{"compound": "silver dithionate", "space_group": "P2₁/m, monoclinic", "method": "HSE06", "theoretical bandgap [eV]": 2.41}
{"compound": "CaRhO6Br", "space_group": "P312", "method": "HSE06", "theoretical bandgap [eV]": 2.58}
{"compound": "PdSe2F2", "space_group": "P-1", "method": "HSE06", "theoretical bandgap [eV]": 0.96}
{"compound": "anti-CdCl2-type cesium monoxide", "space_group": "R3̄m, rhombohedral", "system": "+3% biaxial strain in the (0001) plane", "method": "GW (G0W0 from PBE)", "theoretical bandgap [eV]": 1.54, "experimental value": "unstrained Cs2O (R-3m): band gap 2.0 eV (approximate)"}
{"compound": "TiSnS4", "space_group": "P-4m2", "method": "TPSS", "theoretical bandgap [eV]": 0.46}
{"compound": "TiTaCo₃Ir", "space_group": "R3m, rhombohedral", "method": "HSE06", "theoretical bandgap [eV]": 0.00}
{"compound": "B₆P₅As", "space_group": "Cm, monoclinic", "system": "+2.25% shear strain between [001] and [010]", "method": "BEEF-vdW", "theoretical bandgap [eV]": 1.12}
{"compound": "SrHg₂InBi", "space_group": "C2/m, monoclinic", "system": "+2% biaxial strain in the (010) plane", "method": "HSE06", "theoretical bandgap [eV]": 0.00}